HSE06 predicts that a Se interstitial in orthorhombic SnSe (Pnma) (remark: further charges may be stable) has a (0/2−) CTL above the VBM of 1.02 eV and a (0/2−) CTL below the CBM of 0.02 eV. HSE06 predicts that the H interstitial in NbS<sub>3</sub> (P2<sub>1</sub>/c) has a (0/1−) CTL above the VBM of 0.71 eV and a (0/1−) CTL below the CBM of 0.39 eV. r²SCAN gives Cl on Se's site next to In on Zn's site in zinc-blende ZnSe (F-43m) a lowest calculated energy vs. the NN pair (charge +2, separation 4.7 Å) of -0.23 eV. r²SCAN with HSE06 band edges predicts that La on the Sr site in double perovskite Sr<sub>2</sub>MgMoO<sub>6</sub> (I4/m) (in the growth regime where the defect forms most readily) (remark: further charges may be stable; Its formation energy is below zero at every Fermi level, so either the crystal takes up this defect in bulk, or a competing phase that would limit it isn't listed) has a formation energy with the Fermi level at midgap of -1.47 eV. r²SCAN gives the Ba<sub>3</sub>InGaSn<sub>2</sub> (1 0 1) surface (Imm2) (top layer Ba, then Sn, Ba, Sn, Ba and Ga) an E<sub>vac</sub> − E<sub>F</sub> of 2.3 eV. r²SCAN gives the Ir<sub>4</sub>Ge<sub>5</sub> (1 0 0) surface (P-4c2) (top layer half a plane of Ge, then Ge and Ge, from the bulk band edges) an E<sub>vac</sub> − E<sub>CBM</sub> of 4.4 eV. DD-RSH-CAM predicts that substitutional Ga in cubic diamond (C) has a (1+/0) CTL above the VBM of 0.31 eV, a (1+/0) CTL below the CBM of 5.26 eV, a (0/1−) CTL above the VBM of 1.26 eV and a (0/1−) CTL below the CBM of 4.31 eV. r²SCAN+U+rVV10 gives the CoC<sub>8</sub>O<sub>4</sub>F<sub>4</sub>·4H<sub>2</sub>O (1 0 1) surface (P-1) (top layer H (out of OH), then O (out of OH) and H) an out-of-plane displacement of outer hydrogen atoms (positive away from the slab centre) of -0.12 angstrom. HSE06 predicts that F on O's site in BaAlNbO5 (C2/c) (site 8f at 0.2 0.43 0.9) (remark: further charges may be stable) has a (1+/0) CTL above the VBM of 4.02 eV and a (1+/0) CTL below the CBM of 0.46 eV. r²SCAN gives the (100) surface of SnO(SO4) (C2/c) (ending in O over O and SnOS) a specific surface energy of 0.5 J/m^2. RPA+ on HSE06's orbitals gives interstitial Hf (Hf<sub>i</sub>) diffusion in diamond-cubic Si (+1 charge state, unpaired electrons: 3) (remark: If the spin changes on the way, to 1 unpaired electrons, the barrier in r2SCAN could be as low as 2.18 eV; If the spin changes on the way, to 1 unpaired electrons, the barrier in HSE06 could be as low as 2.21 eV; The program warned of gap_may_close) an E<sub>m</sub> (3D) of 2.56 eV. r²SCAN gives the Ba<sub>2</sub>Ag<sub>4</sub>In<sub>3</sub>Sn (1 1 2) surface (P-4m2) (top layer In, then Ag) a specific surface energy of 0.6 J/m^2. r²SCAN predicts that the CaNiGa<sub>4</sub> (1 1 2) surface (Cmcm) (top layer Ga, then Ni) has an out-of-plane displacement of outer gallium atoms (positive away from the slab centre) of -0.07 angstrom. r²SCAN predicts that a dilute Cr solute in LuNi4B (P6/mmm) (remark: it replaces Ni) has an enthalpy of dissolution per solute atom at saturation of 0.40 eV, a volume change of 4.9 Å³ per solute atom and a solute magnetic moment of 3.1 Bohr magnetons. r²SCAN+rVV10 predicts that the MgTe (0 0 1) surface (P4<sub>2</sub>/mnm) (top layer MgTe, then MgTe, from the bulk band edges) has an E<sub>vac</sub> − E<sub>CBM</sub> of 2.8 eV. r²SCAN predicts that the Ag<sub>2</sub>CuAsS<sub>4</sub> (0 0 1) surface (I-4) (top layer Ag (out of AgCu), then 2 S, from the bulk band edges) has an E<sub>vac</sub> − E<sub>CBM</sub> of 4.5 eV.